Task: estimate the DFT-r2SCAN result for a neutral Zr monovacancy in ordered Hf0.25Zr0.5Ti0.25N (space group P4/mmm) (simulation box of 32 atoms).
Answer: DOS within ~0.4 eV of EF 0.360 states/eV per atom

Task: estimate the DFT (LDA) result for VCrB4 (space group Immm).
Answer: DOS within ~0.4 eV of EF 0.495 states/eV per atom